DFT results

Within HSE06 (partly with r2SCAN force constants) + T-matrix and Boltzmann transport, As at the Ge position in rutile germanium dioxide (q = +1, n_def = 1 × 10²⁰ cm⁻³, no scattering by free carriers) (remark: the same calculation in r2SCAN missed its lab check on dopants that give free carriers; the defect's scattering is probably a little low; the change in the bonds probably reaches beyond the atoms calculated) is found to have a mean phonon-defect scattering rate (1.5 THz) of 0.036 ns⁻¹, a mean phonon-defect scattering rate (2 THz) of 0.12 ns⁻¹, a mean phonon-defect scattering rate (3 THz) of 0.79 ns⁻¹, a mean phonon-defect scattering rate (4 THz) of 3.6 ns⁻¹, a mean phonon-defect scattering rate (6 THz) of 19 ns⁻¹ and a mean phonon-defect scattering rate (8 THz) of 25 ns⁻¹.
gaseous Co(O)H2 (name: dihydridooxocobalt) was studied in PBE0-D3(BJ)//ωB97X-D3(BJ) (remark: not checked against measurements; a species has a lower, rearranged form; the neutral has a lower form), where its vertical ionization energy equals 9.65 eV.
An O atom (bonded to 1 In, 2 Ga and 1 Zn; 3.58 Å from the defect) at an O vacancy (charge 0; the missing O was bonded to 1 In, 2 Ga and 1 Zn; nearest metals Ga at 1.5 Å, Zn at 1.7 Å, Ga at 2.4 Å, In at 2.5 Å and In at 3.5 Å) in amorphous InGaZnO4 (cooled at 270 K/ps) was studied in DFT-r2SCAN (remark: such values missed their lab check; a learned potential made the glass), where its quadrupole coupling C_Q of ¹⁷O equals -2.26 MHz and its field-gradient asymmetry η equals 0.07.
P42/nmc-phase Hf0.5Zr0.5O2 whose cation sites are 3.12% Mg and whose O sites are 1.56% vacant, the vacancies compensating the dopant (on a (001) polar-phase template at -2% epitaxial strain, in its own energetically favored orientation, one Zr16Hf15MgO63 quasirandom configuration) was studied in DFT-PBEsol (remark: not checked against measurements), where its shortest edge of the pseudocubic cell equals 4.932 Å, its middle edge of the pseudocubic cell equals 5.129 Å and its longest edge of the pseudocubic cell equals 5.180 Å.